Simulation summary

r²SCAN+rVV10 gives Fm-3m CsF(100) on P21/c As2Se3(010) an interfacial work of separation of 0.256 J/m2, a shortest interfacial contact distance of 3.15 Å and an interfacial dipole of -0.478 eV.
r²SCAN+rVV10 gives ZrTa3W4 in Im-3m (partner: Zn(0001)) a r2SCAN+rVV10 work of adhesion Wad with Zn(0001) of 3.48 J/m2 and a wetting ratio Wad/2γ with Zn(0001) (r²SCAN+rVV10) of 2.93.